Calculated properties

Within r2SCAN+rVV10, W substituting for Si in cubic CaSiO3 perovskite (Pm-3m) (1 in 8) is found to have a total spin moment m_s of the cell of 2 μB.